Computed values

Compound & Symmetry & Case & Method & Formation energy per atom [eV atom⁻¹] & measured \\
\hline
trigonal Tm$_{2}$O$_{2}$S & P$\bar{3}$m1 & - & DFT-PBE & -3.2 & - \\
Li2Pd & Fm-3m & - & optB86b-vdW & -0.1 & - \\
orthorhombic LiP & Pna2$_{1}$ & - & DFT (r2SCAN) & -0.5 & - \\
hexagonal RbScO$_{2}$ & P6$_{3}$/mmc & - & hybrid DFT (HSE06) & -2.8 & - \\
orthorhombic YbPdAl$_{2}$ & Cmcm & spin polarisation off & DFT (r2SCAN) & -0.8 & - \\
MgIrZn2 & Fm-3m & - & DFT (r2SCAN) & -0.3 & - \\
CuSe2O5 & C2/c & - & r2SCAN+rVV10 & -0.8 & - \\
hexagonal Cd(OH)$_{2}$ & - & - & DFT (r2SCAN) & -1.2 & formation enthalpy = -561 kJ/mol (hexagonal, 298 K) \\
rhombohedral CsNaHfF$_{6}$ & R3 & - & hybrid DFT (HSE06) & -3.5 & - \\
orthorhombic CsNbF$_{6}$ & Cmcm & - & DFT-PBE & -3.2 & - \\
RaBiO2Br & C2/m & - & vdW-DF3-opt2 & -2.0 & - \\
monoclinic W$_{2}$IrB$_{6}$ & C2/m & spin polarisation off & DFT (r2SCAN) & -0.3 & - \\
rhombohedral DySI & R$\bar{3}$m & - & DFT-PBE & -1.8 & - \\
rhombohedral Lu$_{6}$AgC$_{2}$Bi & R$\bar{3}$m & - & DFT (r2SCAN) & -0.6 & - \\
hexagonal Pd$_{6}$In$_{2}$Si & P$\bar{6}$2m & - & DFT (r2SCAN) & -0.6 & - \\
tetragonal BeCrO$_{4}$ & I$\bar{4}$ & spin polarisation off & DFT-PBE & -2.1 & - \\